Computed values

Task: estimate the r2SCAN result for an O atom (bonded to 3 In at 2.06 to 2.17 Å) in amorphous InGaZnO4 (cooled at 270 K/ps) (defect-free, quenched sample 5) (remark: such values missed their lab check; a learned potential made the glass).
Answer: quadrupole coupling C_Q of ¹⁷O 6.16 MHz and field-gradient asymmetry η 0.37